Simulation summary

| Crystal | Symmetry | Method | Remark | Formation energy per atom [eV per atom] |
|---|---|---|---|---|
| NiAuPt4Co2 | P4mm, #99 | PET-OMat-S (machine-learned potential) | - | -0.06 |
| NiCr3N | P-4m2, #115 | DFT-r2SCAN | - | 0.02 |
| InCu6V | P4/mmm, #123 | r²SCAN+rVV10 | not the ground state | 0.08 |
| Sn2Li2Se3 | C2/m, #12 | DFT (LDA) | - | -0.77 |
| InCsCl3 | R-3, #148 | DFT (LDA) | doubtful: it includes the strain energy of another functional's geometry | -1.62 |
| WMo3S2Te6 | Imm2 | rev-vdW-DF2 | - | -0.37 |
| SnAg6SO8 | I4_1/amd, #141 | MACE-MPA-0 (machine-learned potential) | - | -0.81 |
| TiCsI3 | P6_3/mmc, #194 | DFT-r2SCAN | doubtful: it includes the strain energy of another functional's geometry | -1.40 |
| Ta4Zr4TeSe3 | I4mm, #107 | HSE06+D3(BJ) | - | -0.90 |
| Ga2V6C | P4/mmm, #123 | DFT-PBEsol | - | -0.33 |
| PtPd5La2Si | Cm, #8 | vdW-DF-cx | doubtful: it includes the strain energy of another functional's geometry | -0.90 |
| In5MgO8 | F-43m, #216 | LAK | doubtful: it includes the strain energy of another functional's geometry | -2.04 |
| Cr2S3Se | P3m1 | r²SCAN+D3(BJ) | - | -0.63 |
| HfZrSnO6 | I4mm | DFT-PBEsol | - | -2.88 |
| HfGe2SiO8 | Cmmm, #65 | DFT-r2SCAN | - | -2.54 |
| Sn3Co8Ti4Si | R-3m, #166 | DFT-r2SCAN | - | -0.45 |
| MnCaF6 | P312, #149 | DFT-PBEsol | - | -2.97 |
| Ag2Sn3SiAs6 | P1 | DFT-r2SCAN | - | -0.04 |
| Cu3PTe4 | I-42m | PET-MAD-S 1.6 (machine-learned potential) | - | -0.06 |
| Cu7Ni | I4/mmm, #139 | DFT-HSE06 | - | 0.03 |
| Li2YLuS4 | I-4m2 | MACE-MPA-0 (machine-learned potential) | - | -1.85 |
| CsTl2NbTe4 | I-42m | DFT-r2SCAN | - | -0.64 |
| CoIr2Sc | P4/mmm, #123 | RPA@PBEsol | doubtful: it includes the strain energy of another functional's geometry | -0.44 |
| FeNiF6 | R-3 | TPSS | doubtful: it includes the strain energy of another functional's geometry | -1.83 |
| MoPt2Se4Te2 | Cm | rev-vdW-DF2 | - | -0.28 |
| Pb3Cl4Br2 | P-3m1, #164 | SCAN+rVV10 | - | -1.26 |
| C7H4BrNO | P21 | rVV10 | - | -0.06 |
| GeC | R3m, #160 | GAM | - | 0.49 |
| CrPbF6 | R-3m, #166 | DFT-r2SCAN | - | -2.68 |
| Al4CuCoO8 | F-43m, #216 | DFT-PBEsol | - | -2.36 |
| CoRu7 | Fm-3m, #225 | mBEEF | doubtful: it includes the strain energy of another functional's geometry | 0.18 |
| Ru4IrNi | P3m1 | DFT-PBEsol | - | 0.04 |